DFT results

* N$_2$-for-S substitution in a suspended 2H-MoS$_2$ monolayer: r2SCAN+rVV10 (remark: the same atoms are lower as another defect; a lower bound, as the guest's own compounds aren't counted; not checked against measurements) formation energy in charge state 0, Mo-rich conditions, with N in equilibrium with N$_2$ gas 1.77 eV, formation energy in charge state 0, S-rich conditions, with N in equilibrium with N$_2$ gas 3.16 eV
* H on Se's site in free-standing monolayer 2H-WSe2: r2SCAN+rVV10 (remark: not checked against measurements) ΔH$_f$(q = 0) vs H$_2$ gas and solid Se 2.62 eV
* single Zr atom adsorbed on a suspended 2H-WS$_2$ monolayer: HSE06 (remark: the same atoms are lower as another defect; not checked against measurements) charge-neutral formation energy, hcp Zr reference 3.88 eV